Simulation summary

LiSr2CuO4 (P4/mmm), on the lattice of LiSr2AgO4 by hybrid DFT (HSE06) -> calculated bandgap energy 1.7 eV
Ba3Fe2PbO9 (P-3m1) by PET-OMat-S (machine-learned potential) -> elastic stiffness constant C44 64.48 GPa, isotropic Poisson ratio (VRH) 0.239, speed of sound (longitudinal, polycrystalline) 5.320 km/s, aggregate shear-wave velocity V_S 3.114 km/s, θ_D^el 425.1 K